Simulation summary

r²SCAN+rVV10 run on AgMg3PdVO4(PO4)2 (C2/c), (110) surface finished: E_surf = 0.90 J m-2
r²SCAN+rVV10 run on Pt6CuTe (210) (Fm-3m, #225) finished: E_surf = 1.17 J m-2